DFT results

Q: What does r2SCAN give for a Ga atom (bonded to 4 O; 3.45 Å from the defect) at an O vacancy holding one H (charge -1; as H on metal; the missing O was bonded to 2 In and 1 Ga; nearest metals Ga at 2.0 Å, In at 2.6 Å, In at 2.9 Å, Ga at 2.9 Å and Zn at 3.3 Å) in amorphous InGaZnO4 of low density (5.53 g/cm³) (remark: not checked against measurements; a learned potential made the glass; metals trap two of the electrons, and in HSE06 such forms are almost never as stable as charge +1; without the cell's charged background, about 0.2 eV higher per unit of positive charge; with the core hole its sign may differ)?
A: The initial-state Ga 1s core-level binding energy shift relative to the Ga average in the defect-free film is -0.34 eV and the ΔEB(Ga 1s, initial state) with respect to the same site in the defect-free cell is 0.01 eV.